HSE06 hybrid DFT run on moissanite-6H (SiC), P at the Si position (site 2 of 3), substituted fraction x = 1/24 finished: calculated largest gap near EF = 2.568 eV, calculated occupied-unoccupied gap = 0.000 eV [lab value: undoped SiC (6H, P63mc): band gap 3.0 eV (indirect)]
HSE06@PBE run on HgSb2O6 [#162] finished: calculated largest gap near EF = 1.954 eV, calculated occupied-unoccupied gap = 1.954 eV
PBE+D3(BJ) run on ordered InSe0.5S0.5 [#160], neutral Se self-interstitial, 28 atoms/cell finished: calculated largest gap near EF = 0.781 eV, calculated occupied-unoccupied gap = 0.781 eV
HSE06 hybrid DFT run on ordered CdSe0.375Te0.625 [#6] finished: calculated largest gap near EF = 1.146 eV, calculated occupied-unoccupied gap = 1.146 eV
HSE06@PBE run on ordered LiZnAs0.75P0.25 [#215], Cd at the Zn position, substituted fraction x = 1/8 finished: calculated largest gap near EF = 1.633 eV, calculated occupied-unoccupied gap = 1.633 eV
PBEsol+D3 run on Zn2SeTe [P3m1] finished: calculated largest gap near EF = 0.731 eV, calculated occupied-unoccupied gap = 0.731 eV [lab value: ZnSe0.5Te0.5 (alloy, F-43m): band gap 2.12 eV]
HSE06@PBE run on ordered Cd0.5Mg0.5WO4 [#3] finished: calculated largest gap near EF = 4.852 eV, calculated occupied-unoccupied gap = 4.852 eV
DFT-LDA run on Al2PAs [R3m], neutral As interstitial, 28-atom cell finished: calculated largest gap near EF = 0.691 eV, calculated occupied-unoccupied gap = 0.000 eV